Computed values

Task: estimate the DFT-PBE result for monoclinic sodium hydroxide (#11) ((001) biaxial strain, ε = -1%).
Answer: effective mass of electrons 0.49 m0